DFT results

| crystal | space group | theory | result |
|---|---|---|---|
| cubic NaAgTe | #216 | r2SCAN+rVV10 | formation energy -0.6 eV atom⁻¹ |
| monoclinic Ba3I5Cl | #10 | PBE | volume per atom 67 Å³/atom |